First-principles data

| formula | case | method | remark | saddle-point energy relative to the isolated reactants [eV] | barrier height measured from the adsorbed state [eV] | ΔETS, inhibited minus uninhibited surface, each at its best site [eV] |
|---|---|---|---|---|---|---|
| pristine TiN(100) | reaction HfCl4 → HfCl3* + Cl* at a full inhibitor layer of aniline (bound by aniline → C6H6N* + ½ H2; 4.5 per nm²), supercell area of 1.78 nm² | rev-vdW-DF2//r2SCAN+rVV10 | not checked against measurements; from a constrained structure, not a true saddle; the inhibitors move aside, over an unknown barrier | 1.30 | 1.54 | 2.97 |